Simulation summary

Task: estimate the DFT-r2SCAN result for an In atom (bonded to 5 O; to 6 O without the defect; 3.79 Å from the defect) at an O vacancy (charge 0; the missing O was bonded to 2 In and 2 Zn; nearest metals In at 1.5 Å, In at 2.0 Å, Zn at 2.5 Å, Zn at 2.9 Å and Zn at 3.0 Å) in amorphous In-Zn mixed oxide with a molar In-to-Zn ratio of 1:3 (remark: such values missed their lab check, which had only other elements; a learned potential made the glass; includes a lasting rearrangement of the glass).
Answer: C_Q(¹¹⁵In) 279 MHz and η_Q 0.78

Q: What does ωB97X-D3(BJ) give for Al(CH₃O)(CH₃)Cl + CH₃OH → Al(CH₃O)₂Cl + CH₄ (gas-phase protonolysis)?
A: The length of the newly formed Al–O bond in the first product is 1.67 Å, the Mayer bond order of the first product's new aluminum–oxygen bond is 1.22, the Hirshfeld charge of Al in the first product is 0.67 e, the H-C bond length in the second product (bond formed by the reaction) is 1.10 Å and the second-product Mayer bond order for the newly created H–C bond is 1.00.

Task: estimate the ωB97M(2) with measured sublimation enthalpies result for the reaction Ni(tmeda)Cl2(g) → Ni(s) + tmeda(g) + Cl2(g) (tmeda: tetramethylethylenediamine) (remark: the same calculation in ωB97M-V missed its lab check).
Answer: reaction enthalpy at 298 K 3.45 eV

Q: What does PBEsol on r2SCAN geometries give for interstitial Ge (Geᵢ) diffusion in trigonal Nb₂N (niobium subnitride) (space group P-31m) (remark: not checked against measurements; a lower, disordered structure isn't counted)?
A: The migration barrier within the (001) plane is 1.88 eV, the E_m (3D) is 3.01 eV, the dissolution energy of Ge at the rate-limiting saddle point (reference: bulk germanium) is 6.00 eV, the E_int − E_min, with E_int for the true interstitial and E_min for the lowest-energy form, on a host site is 0.55 eV and the direct interstitial hopping barrier (no intermediate substitutional configuration) is 1.34 eV.

Task: estimate the HSE06-D3(BJ)//r2SCAN+rVV10 result for the reaction Y-O-H* + GaMe3 → Y-O-GaMe2* + CH4 (next cycle's ligand exchange; following O-H* + YCp3 → O-Y(C5H5)2* + CpH and then O-Y(C5H5)2* + H2O → O-Y(C5H5)(OH)* + CpH and then O-Y(C5H5)(OH)* + H2O → O-Y(OH)2* + CpH; the grafted Y is bonded to three O and one OH of the surface) on α-cristobalite SiO2(101) with 4.9 single silanols per nm² (1.63 nm² cell) (remark: not checked against measurements; a surface group had already gained or lost an atom, unlike in the equation; the starting fragment isn't quite the equation's).
Answer: initial-state adsorption energy ΔE_ads (negative if energetically favourable) -1.39 eV, reaction energy from separated reactants to separated products -1.48 eV, reaction energy from isolated reactants to adsorbed products (before desorption) -1.58 eV and energy of desorption of the volatile reaction product 0.10 eV

Task: estimate the rev-vdW-DF2 result for SiH2Cl2 adsorbed on Si-terminated C54-TiSi2(111) precovered with 3.9 (Cp) per nm² (1.82 nm² cell) (remark: the layer has a lower arrangement that the search missed).
Answer: r(Cl–Si) within the adsorbate 2.06 Å and r(Si–H) within the adsorbate 1.48 Å

Q: What does DD-PBE0 on HSE06 geometries give for an O monovacancy next to Si substituting for Hf in ordered Hf₀.₅Zr₀.₅O₂ (space group Pc) (polar orthorhombic phase, Hf and Zr in alternate (001) planes, charge -1, spin 1/2, on the O site with 2 Hf and 1 Zr at a mean 2.11 Å, about C1 symmetry, nucleus: O with 1 Si at 1.72 Å and 2 Zr at 2.09 to 2.22 Å, 1.72 Å from the atom with the most spin)?
A: The ¹⁷O hyperfine coupling (A_xx + A_yy + A_zz)/3 is -6.25 MHz, the ¹⁷O anisotropic HFCC A_aniso (A∥ = A_iso + 2A_aniso) is -4.12 MHz, the quadrupolar coupling constant χ of oxygen-17 is -3.43 MHz and the net unpaired spin inside the atomic Voronoi polyhedron is 0.043 electrons.

Q: What does optB86b-vdW on r2SCAN geometries give for Sc diffusion by exchange with a vacancy in orthorhombic NiSi (nickel monosilicide) (space group Pnma) (on Ni's site, paired with a vacancy of Ni, axes b < a < c) (remark: the same calculation in r2SCAN missed its lab check; an upper bound)?
A: The E_a for diffusion at constant c_v is 1.44 eV.